DFT results

At the r²SCAN level, an O atom (neighbours Zn at 2.04 Å (which has 4 O), In at 2.15 Å (5 O), In at 2.18 Å (5 O), In at 2.18 Å (3 O); 2.98 Å from the defect) at an O vacancy with one H 2.5 Å away (charge 0; as H on metal; the missing O was bonded to 3 In; the metals nearest to the vacant site are In at 2.1 Å, In at 2.1 Å, In at 2.2 Å, Zn at 2.9 Å and Ga at 3.5 Å) in InGaZnO4 quenched into the amorphous state at 3 K ps⁻¹ (remark: a learned potential made the glass; it may ionize in a larger cell; this form is never the stable one in HSE06) shows a s-projected atomic spin population (PAW sphere) of 0.008 electrons and a p-orbital spin population in the atom's PAW sphere of 0.039 electrons.